First-principles data

r2SCAN + T-matrix gives Au_Al in alpha-Al2O3 in R-3c (q = -2, with off-site relaxation of the gold atom) (remark: not checked against measurements; the defect's scattering is probably a little low; a weak resonance can come from the cell's size) a resonance frequency for phonon scattering of 2.4 THz.
PBEsol (partly with r2SCAN force constants) + T-matrix gives As_i in cubic diamond (C) (charge state +2, 1 unpaired electron) (remark: not checked against measurements; leaves out scattering by the defect's spin or reorientation; from a small supercell, whose images affect the defect strongly) a resonance frequency for phonon scattering of 6.2 THz.
PBEsol (partly with r2SCAN force constants) + T-matrix gives Pb on C's site in 3C-SiC in F-43m (neutral) (remark: not checked against measurements) a resonance frequency for phonon scattering of 2.8 THz.
PBEsol (partly with r2SCAN force constants) + T-matrix gives As_N in β-N4Si3 (neutral defect, As relaxed away from the ideal 6h N position) (remark: not checked against measurements; this method makes the pure crystal's conductivity far too high) a resonance frequency for phonon scattering of 3.2 THz.
r2SCAN + T-matrix predicts that N_As in AsIn (charge state q = 0) (remark: not checked against measurements; the host's gap nearly or wholly closes in this functional) has a resonance frequency for phonon scattering of 2.5 THz.
HSE06 (partly with r2SCAN force constants) + T-matrix predicts that a vacancy on the O sublattice of GaInO4Zn in R3m (charge-neutral defect on the oxygen site surrounded by 1 Zn and 3 In in an ordered structural model) (remark: not checked against measurements; the real, disordered material conducts heat much less well; a lower structure may have been missed; this charge state may not be the stable one) has a resonance frequency for phonon scattering of 1.6 THz.
r2SCAN + T-matrix predicts that Se on N's site in wurtzite AlN in P63mc (charge +1) (remark: not checked against measurements; the defect's scattering is probably a little low; a weak resonance can come from the cell's size) has a resonance frequency for phonon scattering of 3.8 THz.
HSE06 (partly with r2SCAN force constants) + T-matrix gives Si_N in BN in F-43m (charge state -1) (remark: not checked against measurements; the defect's scattering is probably a little low; a weak resonance can come from the cell's size) a resonance frequency for phonon scattering of 12 THz.